1. TiWN2 in P3m1, neutral Ti-on-W antisite (TiW) (site 1 of 2), 32-atom cell, from the pure elements: r²SCAN defect formation energy -2.5 eV
2. Sb4Se3Te3 in Immm, (010) surface, 9.1 Å film: LDA (remark: doubtful: it includes the strain energy of another functional's geometry) surface energy 0.3 J/m2
3. CoNi3Cu2(11-20) surface in P3m1, 4.9 Å film: r²SCAN+rVV10 calculated band gap 0.0 eV
4. BaSr2In3 in P4/mmm: v2-sregTM density of states within about 0.2 eV of the Fermi level 0.661 states/eV per atom